Simulation summary

Mg$_{2}$SiO$_{4}$ (Fd-3m, no. 227) (-2.4% biaxial strain in the (001) plane) was studied in optPBE-vdW, where its elastic strain energy equals 13.60 meV atom⁻¹ and its average in-plane normal stress (+ tensile, − compressive) equals -9.538 GPa.
orthorhombic BaSi2 (Pnma) was studied in vdW-DF3-opt1, where its calculated band-gap energy equals 0.79 eV. In experiments on it, the band gap is 1.3 eV.
Within r2SCAN, Zr2WGe2Si4 (C222) (on the lattice of Ta2WGe2Si4) is found to have a N(E) within ~0.2 eV of E$_{F}$ of 0.213 states/eV per atom.
InGaBi2 (I-42d) was studied in PET-OMat-S (machine-learned potential), where its formation energy from the elements equals 0.04 eV per atom.
FeN (I4/mmm) was studied in PBEsol+SOC, where its N(E) within ~0.4 eV of E$_{F}$ equals 1.152 states/eV per atom, its highest spin moment of any atom equals 1.949 μ_B and its max. abs. orbital moment on a single atom equals 0.039 μ_B.
In2Ga3As3Bi2 (R3m) was studied in PBEsol, where its formation energy from the elements equals -0.07 eV per atom.
Within r2SCAN+rVV10, Tl$_{4}$SSe (C2/m, no. 12) (remark: without LO-TO splitting) is found to have a highest-frequency Γ mode without LO–TO splitting of 177 cm-1.
Fr2MnCl6 (Fm-3m) was studied in r2SCAN, where its formation energy from the elements equals -1.75 eV per atom.
Within HSE06, RuRh$_{3}$Ga$_{4}$ (P4/mmm, no. 123) is found to have a calculated band-gap energy of 0.00 eV.
Sr$_{2}$Cu$_{3}$O$_{5}$ (Cmmm, no. 65) was studied in HSE06, where its V/N equals 13.2 Å3/atom.
Within r2SCAN+rVV10, Mg4Mn4Si3Ge (I4mm) (+1% uniaxial strain along [110]) (remark: not the ground state; doubtful: the cells may be in different spin or electronic states, so their differences needn't come from the stated change) is found to have a N(E) within ~0.4 eV of E$_{F}$ of 0.531 states/eV per atom, a spin polarization ratio near the Fermi energy of -10.09 %, a highest spin moment of any atom of 2.782 μ_B, an elastic strain energy of 1.282 meV atom⁻¹ and an axial stress under uniaxial loading (tensile positive) of 0.951 GPa.
Within r2SCAN+D3(BJ), BiGaSeO6 (P312) (on the lattice of BiGaTeO6) (remark: without LO-TO splitting) is found to have a highest-frequency Γ mode without LO–TO splitting of 658 cm-1.
Within r2SCAN, PbHgZn$_{2}$S$_{4}$ (R3m, no. 160) is found to have a V/N of 24.3 Å3/atom.
BaGeF6 (R-3m) (on the lattice of BaSiF6) was studied in vdW-DF2, where its calculated smallest valence-to-conduction band gap at the same k-point equals 5.213 eV.
CaPb2I6 (C2/m) was studied in r2SCAN+rVV10, where its directionally averaged hole effective mass (harmonic mean) equals 0.772 mₑ.
Within PBEsol, LaZrCu$_{2}$Ga$_{2}$ (P-6m2, no. 187) is found to have a calculated band-gap energy of 0.00 eV.
Pd$_{5}$In (P4/mmm, no. 123) (on the lattice of Au5In) was studied in PBEsol, where its N(E) within ~0.2 eV of E$_{F}$ equals 1.171 states/eV per atom, its intraband plasma frequency ω$_{p}$ (isotropic average) equals 4.401 eV, its intraband plasma frequency ω$_{p}$ (E ∥ ab) equals 4.215 eV, its c-axis Drude plasma frequency equals 4.752 eV, its ⟨ρλ⟩ (orientational average) equals 10.26 10⁻¹⁶ Ω m² and its ρλ figure of merit for basal-plane transport equals 9.550 10⁻¹⁶ Ω m².
Within r2SCAN, ZrTi$_{2}$AlIn$_{2}$ (I4/mmm, no. 139) is found to have a V/N of 19.0 Å3/atom.
Al$_{2}$Te$_{5}$ (Cmc2$_{1}$, no. 36) (+1% biaxial strain in the (001) plane) was studied in HSE06+D3, where its calculated smallest valence-to-conduction band gap at the same k-point equals 1.803 eV, its elastic strain energy equals 0.935 meV atom⁻¹ and its average in-plane normal stress (+ tensile, − compressive) equals 0.473 GPa.
CdZn5O6 (Pmm2) was studied in PET-OMAD-S (machine-learned potential), where its mean κ$_{lat}$ (T = 300 K) equals 14.31 W/(m K) and its isotropic average of the lattice thermal conductivity tensor at 300 K in the absence of isotopic disorder equals 15.21 W/(m K).
Within r2SCAN-L, triclinic BaClN2Sr (P-1) is found to have a N(E) within ~0.4 eV of E$_{F}$ of 0.424 states/eV per atom.
Sc$_{4}$Au$_{6}$CuPd (I4mm, no. 107) was studied in SevenNet-0 (machine-learned potential), where its G$_{Hill}$ equals 24.64 GPa, its VRH Young's modulus equals 69.04 GPa, its C11 equals 148.7 GPa, its C12 equals 88.71 GPa, its C13 equals 101.6 GPa and its C33 equals 167.8 GPa.
TiMo$_{5}$Pt$_{2}$ (P-4m2, no. 115) was studied in LDA (remark: doubtful: it includes the strain energy of another functional's geometry), where its formation energy from the elements equals -0.24 eV per atom.
InAl$_{3}$N$_{4}$ (Pm, no. 6) (+2% biaxial strain in the (010) plane) was studied in PBEsol, where its elastic strain energy equals 10.44 meV atom⁻¹ and its average in-plane normal stress (+ tensile, − compressive) equals 7.192 GPa.